First-principles data

| Compound | Space group | Theory | CBM effective mass [m_0] |
|---|---|---|---|
| C10H12N2O8Se2 | P-1, #2 | rVV10 | 4.09 |